Calculated properties

silicon (100)-(2×1) with a single hydrogen on each dimer atom, after 6.8 H per nm² are replaced by fluorine, removal of one surface atom as SiF4(g), 1.18 nm² slab cell | HSE06//r2SCAN+rVV10 (remark: not checked against measurements; an upper bound) | lowest removal energy found among the sites, with any ligands supplied by the surface: 4.15 eV